Calculated properties

Formula & Case & Theory & Remark & Result \\
\hline
m-phase Hf$_{0.5}$Zr$_{0.5}$O$_{2}$ (P21/c), Ge dopant at 3.12% of cation sites, non-charge-compensated O vacancies at 3.12% of O sites & zero stress, one Zr$_{16}$Hf$_{15}$GeO$_{62}$ special quasirandom structure (SQS) & LDA & not checked against measurements & mean static permittivity (at fixed strain) 18.7; mean optical permittivity 5.33; lowest principal static permittivity (at fixed strain) 15.3; middle principal static permittivity (at fixed strain) 19.2; highest principal static permittivity (at fixed strain) 21.6 \\
(O$_{2}$)_i in a-InGaO (In:Ga = 1:5) & charge -1, as a superoxide ion, with O bonded to In at 2.18 Å, and O bonded to In at 2.18 Å & r2SCAN & a learned potential made the glass & O-O bond length 1.314 Å; highest harmonic wavenumber of the defect's atoms, with the host held 1204 cm-1; mean Bader charge of that O -0.39 e \\
single W adatom on Ru(0001) covered by one pseudomorphic Rh layer & - & PBEsol & the same calculation in r2SCAN+rVV10 missed its lab check on metal adatoms; the added element's arrangement is assumed & adsorption energy from the free atom (negative if bound) -7.090 eV \\
Sb_W in free-standing monolayer 2H-WSe$_{2}$ & - & rev-vdW-DF2 & not checked against measurements & formation energy when neutral (from solid Sb and bcc W) 4.47 eV \\